Computed values

Task: estimate the r2SCAN+D3(BJ) result for a neutral In vacancy (site 1 of 2) in Mg7In4Sn (P-3m1) (48-atom cell).
Answer: electronic DOS in a window of about ±0.4 eV centered on the Fermi energy 0.342 states/eV per atom

Task: estimate the HSE result for the (100) face of In2BP3 (I-4m2, tetragonal) (7.5 Å film).
Answer: ionization energy 4.9 eV

Q: What does GGA-PBEsol give for Ag_Cu in L21 TiCu2Al (1 in 16)?
A: The electronic DOS in a window of about ±0.4 eV centered on the Fermi energy is 0.459 states/eV per atom.

Task: estimate the LDA result for Zr6Co4AgAu (I4/mmm, tetragonal) (remark: doubtful: the cells may be in different spin or electronic states, so their differences needn't come from the stated change).
Answer: electronic DOS in a window of about ±0.4 eV centered on the Fermi energy 1.071 states/eV per atom

Q: What does LDA give for S_N (site 2 of 5) in Ga2Al4N5As (Cm, monoclinic) (1 in 10)?
A: The electronic DOS in a window of about ±0.4 eV centered on the Fermi energy is 0.119 states/eV per atom.

Q: What does vdW-DF2 give for a (100)-oriented slab of Zr2ZnAl (about 11 Å thick ({110} on the underlying tetragonal axes), with Tl for the outermost Al)?
A: The electronic DOS in a window of about ±0.2 eV centered on the Fermi energy is 0.924 states/eV per atom.

Q: What does HSE give for the (110) face of Gd2AgZn (P4/mmm, tetragonal) (10.1 Å film)?
A: The electronic DOS in a window of about ±0.2 eV centered on the Fermi energy is 0.690 states/eV per atom, the spin polarization near the Fermi level is 24.87 % and the highest spin moment of any atom is 7.380 μB.

Task: estimate the r²SCAN result for BiInS3 (Pnma, orthorhombic).
Answer: atomic volume 25 Å³/atom

Task: estimate the WC result for the (111) face of Sc3Ga (Pm-3m, cubic) (10.0 Å film) (remark: doubtful: it includes the strain energy of another functional's geometry).
Answer: surface energy per unit area 1.4 J/m2

Q: What does GGA-PBEsol give for TiNbZn6 (P4/mmm, tetragonal)?
A: The atomic volume is 14 Å³/atom.

Task: estimate the GGA-PBEsol result for the (101) face of body-centered tetragonal Ga (9.5 Å film).
Answer: surface energy per unit area 0.6 J/m2
In the lab, Ga (Cmce) shows a mean surface energy of 0.77 J/m² (293 K).

Q: What does r2SCAN+D3(BJ)-ATM give for the (110) face of ordered Sr0.5Ca0.5Ag (P4/mmm, tetragonal) (8.0 Å film)?
A: The electron work function is 2.7 eV.